Computed values

1. 1T-HfS2 (P-3m1), Sr on Hf's site: r2SCAN+rVV10 with HSE06 band edges (remark: a charge may not be stable) (+2/0) transition level above the valence band 0.52 eV, (+2/0) transition level below the conduction band 1.33 eV, (0/-2) transition level above the valence band 0.77 eV, (0/-2) transition level below the conduction band 1.09 eV
2. baddeleyite-type hafnium oxide, complex of substitutional W on the Hf site and an O-site vacancy, 4-fold Hf-coordinated O site, mean distance 2.20 Å, total magnetic moment 2 μB for q = +2 and 1 μB for q = +1, metastable configuration for q = +2: r2SCAN (remark: this method missed its lab check) (+2/+1) double donor level above the valence band 2.29 eV, (+2/+1) double donor level below the conduction band 2.30 eV